First-principles data

When the (10-11) face of intermetallic Sr4HgPb2 in No. 166 (d_slab = 9.6 Å) is calculated with LDA (remark: doubtful: it includes the strain energy of another functional's geometry), the surface energy is 0.75 J/m².

When the (010) face of GaAlS3 (gallium aluminum sulfide) in No. 62 (d_slab = 5.3 Å) is calculated with HISS (remark: doubtful: it includes the strain energy of another functional's geometry), the surface energy is 0.52 J/m².

We ran r²SCAN on the (110) face of AlVO4 (aluminum vanadate) in No. 63 (d_slab = 4.5 Å) and found that its surface energy is 0.73 J/m².

We ran r2SCAN+rVV10 on the (100) surface of SrCaNb2O6 in I-42m (11.2 Å film) and found that its surface energy is 1.58 J/m².

When the (100) face of AgCuHgSiS4 in No. 82 (d_slab = 5.5 Å) is calculated with LDA (remark: doubtful: it includes the strain energy of another functional's geometry), the surface energy is 0.69 J/m².

We ran r²SCAN on the (101) surface of Ca4La2As3O2 in I4/mmm (4.4 Å film) and found that its surface energy is 0.78 J/m².

When the (100) face of TiGeO4 in No. 119 (d_slab = 7.4 Å) is calculated with r²SCAN, the surface energy is 0.93 J/m².

When the (101) face of ordered NbW0.2Mo0.8 in No. 123 (d_slab = 9.4 Å) is calculated with HSE06 (remark: doubtful: it includes the strain energy of another functional's geometry), the surface energy is 3.28 J/m².

We ran HSE06 on the (110) face of intermetallic ZrAuZn2 in No. 225 (d_slab = 4.5 Å) (remark: doubtful: it includes the strain energy of another functional's geometry) and found that its surface energy is 1.07 J/m².

We ran r²SCAN on the (010) face of Sc2S3 (scandium(III) sulfide) in No. 15 (d_slab = 21.7 Å) and found that its surface energy is 0.52 J/m².

We ran PBEsol on the (110) face of intermetallic NbCo2Cu in No. 225 (d_slab = 4.1 Å) and found that its surface energy is 2.52 J/m².

We ran r2SCAN+SOC on the (101) face of intermetallic MoRh3Zn2 in No. 123 (d_slab = 10.9 Å) and found that its surface energy is 2.23 J/m².